| Crystal | Space group | System | Theory | Remark | Result |
|---|---|---|---|---|---|
| rhombohedral Ag2Zn3In3 | No. 155 | - | HSE06 | - | formation energy 0.02 eV/atom |
| cubic lead(IV) oxide | No. 225 | - | SCAN | - | density of states within about 0.2 eV of the Fermi level 0.257 states/eV per atom; mean Fermi velocity 2.128 10⁵ m/s |
| hexagonal AgCo7 | No. 187 | - | HISS | - | net magnetic moment 1.83 μB/atom |
| cubic ScPtCuAl | No. 216 | - | r2SCAN | - | density 8.928 g/cm³; mean distance to the nearest neighbour 2.713 Å; lattice constant a 6.265 Å; mean distance from the Al site to its 8 nearest neighbours 2.713 Å |
| monoclinic gallium orthoarsenate | No. 14 | at the lattice parameters of ScAsO4 | HSE06 | - | computed band gap 1.80 eV |
| anti-K2NiF4-type K4OBr2 | - | [110] axis strained uniaxially by +3% | HSE06@PBE | - | computed band gap 2.48 eV |
| monoclinic LuAlTa2O8 | No. 3 | - | WC | - | computed smallest direct gap 3.868 eV |
| tetragonal Nb5MoCu4 | No. 123 | - | r2SCAN | - | formation energy 0.11 eV/atom |
| tetragonal Na2H4AlO4Cl | No. 129 | - | GW (G0W0@r²SCAN) | - | computed band gap 7.81 eV |
| V4MoIr5 | P4/mmm | - | MACE-MPA-0 (machine-learned potential) | without LO-TO splitting | highest zone-center phonon frequency 260 cm-1 |
| trigonal VSn2PtSe8 | No. 156 | [0001] axis strained uniaxially by -0.8% | PBEsol | - | density of states within about 0.4 eV of the Fermi level 0.371 states/eV per atom; spin polarisation near the Fermi level 56.76 %; largest spin moment on one atom 1.929 μB |
| rhombohedral Ba2LaTaO6 | No. 148 | [1-100] axis strained uniaxially by +1.5% | BEEF-vdW | doubtful | hole mass (harmonic mean over directions) 2.015 m_e |
| C12H18Cd2Cl4N6Te2 | P-1 | - | HSE06+D3(BJ) | - | computed smallest direct gap 2.792 eV; shear modulus (Hill average) 4.98 GPa; Young's modulus (Hill average) 13.22 GPa; Poisson's ratio (Hill average) 0.326 |
| tetragonal HfFeAl5 | No. 123 | - | MACE-MPA-0 (machine-learned potential) | - | volume 15.8 Å³/atom |
| monoclinic PtSi2O4 | No. 14 | [100] axis strained uniaxially by -3% | rev-vdW-DF2 | - | energy relative to the unstrained cell 9.607 meV/atom; uniaxial stress, positive in tension -9.447 GPa |
| tetragonal CsBe4As3 | No. 123 | [001] axis strained uniaxially by +3% | HSE06 | - | lattice constant a 3.779 Å; lattice constant c 10.71 Å; density 4.273 g/cm³; mean distance to the nearest neighbour 2.461 Å; shortest distance from Be to its first shell of neighbours 2.254 Å; longest distance from Be to its first shell of neighbours 2.961 Å |
| P13C2 | R-3m | - | HISS | - | volume 16.2 Å³/atom |
| tetragonal Au5Cu3 | No. 107 | - | EAM (force field) | - | shear modulus (Hill average) 32.72 GPa; Young's modulus (Hill average) 91.35 GPa; elastic constant C11 181.2 GPa; elastic constant C12 126.4 GPa; elastic constant C13 138.2 GPa; elastic constant C33 152.7 GPa |
| tetragonal LaBaO2Br | No. 107 | at the lattice parameters of LaPbO2Br | r2SCAN | - | elastic constant C33 61.00 GPa; elastic constant C44 12.68 GPa; Poisson's ratio (Hill average) 0.310; longitudinal speed of sound in a polycrystal 3.801 km/s; transverse speed of sound in a polycrystal 1.996 km/s; elastic Debye temperature 236.3 K |
| tetragonal Ir3P2 | No. 115 | - | HSE06 | - | density of states within about 0.2 eV of the Fermi level 0.472 states/eV per atom |
| B2 Mo0.5W0.5 | - | - | PET-OMat-S (machine-learned potential) | - | volume 16.0 Å³/atom |
| tetragonal magnesium hexafluorozirconate | No. 123 | P4/mmm configuration, 67% heteroatomic pairs | MACE-MPA-0 (machine-learned potential) | - | energy relative to the Fm-3m order 82.64 meV/atom |
| tetragonal RuNi2Pt2Pd | No. 123 | under biaxial strain of -1% in the (001) plane | PET-OMat-S (machine-learned potential) | - | energy relative to the unstrained cell 2.239 meV/atom; mean in-plane stress, positive in tension -2.681 GPa |
| hexagonal LaGdNi4Ga2 | No. 187 | at a pressure of 4 GPa | HSE06 | - | computed band gap 0.00 eV |